DFT results

a Si dangling bond (backed by one Ge, one O and one Si) near the interface of HfO2/SiO2 on Si0.5Ge0.5(001) strained to Si, 0.4 Å into the Si0.5Ge0.5 from interface 4, the lower (001) face of Si0.5Ge0.5 against SiO2, total charge 0, reaction: among the atoms of Si• + HF, a step that breaks Hf-F and forms Si-F / LC-ωPBE + transition-state theory with a kT/h prefactor (remark: one path at one site in one model; a more direct path may be much lower; the reactants have a lower arrangement; not checked against measurements) / log10 of the forward rate per second (at 125 °C) -9.9 / log10 of the forward rate per second (at 400 °C) -0.3